| Formula | Case | Theory | Remark | ¹⁷O QCC (C_Q) [MHz] |
|---|---|---|---|---|
| low-density a-InGaZnO4 (ρ = 4.75 g/cm³) | O atom (bonded to 2 Ga and 1 Zn; 3.38 Å from the defect) at an O vacancy holding two H (charge +2; as one H on metal and a hydroxyl; the missing O was bonded to 2 In and 1 Zn; nearest metals In at 2.0 Å, Zn at 2.5 Å, Zn at 2.8 Å, Zn at 3.7 Å and Ga at 4.0 Å) | HSE06 on r²SCAN geometries | such values missed their lab check; a learned potential made the glass; includes a lasting rearrangement of the glass | 4.35 |